First-principles data

r²SCAN+U+rVV10 fit to orders, Monte Carlo run on calcite-type iron(III) borate, transition: Néel finished: Néel temperature from energy mapping = 311 K; vs observed: Néel temperature 75.8 °C, or 348.9 K (single crystal, 57Fe-enriched)